DD-r2SCAN run on beta-silicon nitride (P63/m), Mg–Si complex (Mg_Si–Si_N), 3-fold Si-coordinated N site, mean distance 1.74 Å, total magnetic moment 0 μB for q = -1 and 1 μB for q = -2, metastable configuration for q = -1 (remark: such values missed their lab check) finished: classical (Franck-Condon) emission energy for radiative electron capture at charge -1 = 1.03 eV, vertical electron photoionization energy of the defect in charge state -2 = 3.77 eV, vertical emission energy for radiative hole capture at charge state -2 = 3.18 eV, vertical photoionization energy for hole emission from charge state -1 = 5.92 eV
r2SCAN-D4//ωB97X-D3(BJ) run on gas-phase reaction WOF4 + SiH3N(CH3)2 → WO(N(CH3)2)F3 + SiH3F (remark: not checked against measurements) finished: enthalpy change from reactants to products at 298 K = -51.2 kJ mol⁻¹
DD-PBE0 on HSE06 geometries run on zinc-blende InP (F-43m), P on In's site next to Si on In's site, charge +2, spin 1/2, about Cs symmetry, nucleus: P with 1 Si at 2.29 Å and 3 In at 2.62 Å, 3.78 Å from the atom with the most spin finished: site spin magnetisation (Voronoi-cell integration) = 0.034 electrons
DFT (r2SCAN) run on molybdenum mononitride (Pnma), vacancy-mediated Be diffusion, on the Mo site, paired with a V_Mo, axes b < c < a (remark: not checked against measurements; the perfect host can distort, which makes this less sure; a structure wasn't relaxed in its final electronic state) finished: Eb(solute–vacancy), with Eb > 0 for attraction = 1.17 eV
optB88-vdW on rev-vdW-DF2 geometries run on adsorbate-free anatase TiO2(101), ordered monolayer of the sulfonic acid C4H10O3S (R-SO3H → RSO3* + H*, R = butyl, H* on a surface anion), coverage 2.58 molecules nm⁻², 1 per surface cell (remark: this kind of calculation missed its lab check; such changes were mostly too negative) finished: surface-dipole contribution to the work function change on coating (vacuum-level step, no band bending) = -1.11 eV
DFT (r2SCAN) run on Ni2Al3 (P-3m1), vacancy-mediated Pd diffusion, Ni-site substitutional–vacancy pair, vacancy also on the Ni site finished: m_Pd at the TS = 0 Bohr magnetons, V_rel (saddle point) = 7.8 Å^3, shortest Pd-Al interatomic distance at the saddle point = 2.46 Å, shortest Pd-Ni interatomic distance at the saddle point = 2.73 Å
r2SCAN+rVV10 run on hydroxylated α-Al2O3(0001) (15.3 bridging OH nm⁻²), reaction O-Zr(NEtMe)3* + H2O → O-Zr(NEtMe)2(OH)* + HNEtMe (co-reactant's ligand exchange; following O-H* + Zr(NEtMe)4 → O-Zr(NEtMe)3* + HNEtMe; the grafted Zr is bonded to one O and two OH of the surface), lateral cell size 1.37 nm² (remark: not checked against measurements) finished: binding energy of the reactant to the surface (negative if bound) = -0.69 eV, overall reaction energy ΔE (isolated reactants → isolated products) = -0.66 eV, reaction energy from separated reactants to separated products at the most favorable site found = -0.76 eV, ΔE (separated reactants → adsorbed products, before desorption) = -0.78 eV, energy required to desorb the gaseous product = 0.13 eV
DFT (r2SCAN) run on single interstitial Y atom in a-MoN, starting positions at the largest voids, after relaxation, mean over sites (remark: a learned potential made the glass) finished: Bader charge of Y at the saddle point of the lowest-barrier hop = 1.91 e, volume assigned to yttrium by Bader partitioning at the transition state of the lowest-activation-energy hop = 12.8 Å^3, atomic magnetic moment of Y at the saddle of the minimum-barrier hop = 0 Bohr magnetons, shortest interatomic distance to Y at the saddle point of the minimum-barrier jump = 2.19 Å
r2SCAN+rVV10 run on clean Si(001)-2×1, gain peak (mostly the symmetric Ge-H stretch of GeH2 bonded to two Ge) in the infrared difference spectrum (after less before, reacting groups only, field normal to the surface, 20 cm-1 line width) of the step Ge2H6(g) → Ge2H5* + H* (at neighbouring atoms of two dimers in one row (bare Si and bare Ge)), 2.4 nm² cell (remark: not checked against measurements; the product may have lower forms) finished: increase in infrared intensity per cell (equivalent single line of the same height) = 31 km/mol
r2SCAN on r2SCAN+rVV10 geometries run on clean MgO(100) surface, C atom (bonded to 3 H and N; one of 2 alike) of intact adsorbed SiH3(NMe2), 0.71 nm⁻² coverage finished: C Bader charge (ground state) = 0.36 e, Bader charge of C with the core hole (hole charge included) = -0.78 e, adsorbate Bader electron gain in the core-hole state (overstates charge transfer) = 0.12
LDA on r2SCAN+rVV10 geometries run on Ru/o-HfO2/Ru stack in short circuit ((111)-oriented Pca2_1 film, (0001)-oriented metal), 6 cation planes thick, hcp Ru strained to fit the film, abrupt single-domain model, polarization counted from cubic fluorite, with 1/2 O added and 1/2 H added for each outermost cation at its top interface, polarized away from the top interface (remark: not checked against measurements) finished: shift in the top-electrode electron injection barrier, referenced to the stoichiometric interface = 0.37 eV
r2SCAN ΔSCF on HSE06 geometries run on amorphous SiO2 capped with amorphous HfO2, Si atom (bonded to 3 O at 1.59 to 1.61 Å and 1 F at 1.63 Å; bonded to the added F; 1.3 Å into the amorphous SiO2 from the interface) at an O vacancy with added 2 F (charge 0; 0.5 Å into the amorphous HfO2 from the interface) in a stack (remark: atoms' shifts narrowly missed their lab check; one small model of the interface; includes a wider rearrangement of the stack; the frozen core made Si's shifts 12% too large in test molecules) finished: Si 2p CLS vs. the same atom with the defect absent = 1.23 eV